{"compound": "buetschliite (K2Ca(CO3)2)", "method": "r²SCAN+rVV10", "net magnetization [μB/atom]": 0.0}
{"compound": "Sr2CuRuO6", "space_group": "I4/m", "method": "r²SCAN", "net magnetization [μB/atom]": 0.0}